First-principles data

As measured, Mn3SnN (perovskite, Pm-3m) has a saturation moment per atom of 0.396 μB (ferromagnetic, per Mn atom). When tetragonal Mn3SnN (#115) is calculated with DFT (r2SCAN), the net magnetic moment μ is 0.00 μB/atom.
We ran MS2 on rock salt HfN and found that its density of states N(E) averaged over approximately E_F ± 0.2 eV is 0.299 states/eV per atom and its avg. Fermi velocity v_F is 11.04 10⁵ m/s.
We ran DFT-PBEsol on rhombohedral Hf3Si3N8 (#146) (uniaxial strain ∥ [1-100]: +1%) and found that its volume is 11.5 Å^3/atom.
When CuAu-I-type MnPd is calculated with RPBE (remark: not the ground state), the net magnetic moment μ is 2.24 μB/atom.
We ran DFT (r2SCAN) on orthorhombic InI (#63) (uniaxial strain ∥ [010]: -1.6%) and found that its first-shell I bond distance (max.) is 3.483 Å and its average Poisson strain is 0.315 %.
We ran DFT-PBEsol on trigonal HfTaMoC3 (#156) (+1.5% [1-100]/[11-20] shear strain) and found that its density of states N(E) averaged over approximately E_F ± 0.2 eV is 0.395 states/eV per atom, its total energy per atom referenced to zero strain is 1.542 meV/atom and its shear stress σ_s is 3.060 GPa.
Measurements on SiC (3C, F-43m) find a formation enthalpy of -0.325 eV/atom (298 K). We ran r²SCAN+D4 on 19H-SiC (#156) (remark: doubtful: it includes the strain energy of another functional's geometry) and found that its E_f is -0.38 eV per atom.
We ran DFT-PBEsol on PdTe2 (Pa-3) (remark: doubtful: differences from other cells or methods may come from unequal k-meshes, smearings or other settings) and found that its modulus of rigidity (Hill average) is 29.34 GPa, its Hill-averaged Young's modulus is 79.47 GPa, its C11 is 131.2 GPa, its C12 is 70.57 GPa and its C44 is 28.70 GPa.
When tetragonal MnCoPt3Ni3 (#115) is calculated with SevenNet-l3i5 (machine-learned potential), the C44 is 118.3 GPa, the polycrystalline Poisson's ratio ν (Hill average) is 0.323, the longitudinal sound velocity v_l (polycrystalline) is 4.828 km/s, the S-wave velocity of the polycrystalline material is 2.467 km/s and the Debye temperature (elastic) is 349.7 K.
We ran r²SCAN+rVV10 on rhombohedral ScCl3 (#148) (+3% equibiaxial strain in (0001)) (remark: without LO-TO splitting) and found that its highest Γ-point phonon frequency is 341 1/cm.
When Al3PAsSb (P3m1) (-4.5% biaxial strain in the (0001) plane) is calculated with PET-MAD-S 1.6 (machine-learned potential), the volume is 22.6 Å^3/atom.
We ran DFT-PBEsol on monoclinic TlCu7O4 (#12) and found that its volume is 14.1 Å^3/atom.